First-principles data

(110)-oriented BMg3N3 surface (P4/mmm), film thickness 10.9 Å by TPSS → E_vac − E_VBM 3.67 eV